formula  case  theory  remark  apparent activation energy relative to the separated reactants [eV]  activation energy Ea referenced to the adsorbed state [eV]  change in transition-state energy on inhibition, inhibited minus uninhibited, most favourable site on each surface [eV]
bare Ru(0001)  reaction Ta(NMe2)5 → C10H29N5Ta* + H* (by C-H scission; Ta(NMe2)5 = pentakis(dimethylamido)tantalum) at a full inhibitor layer of acetic acid (bound by AcOH → C2H3O2* + ½ H2; 7.6 per nm²), less one molecule per cell,, 1.57 nm² cell  rev-vdW-DF2//r2SCAN+rVV10  not checked against measurements  1.68  2.20  3.14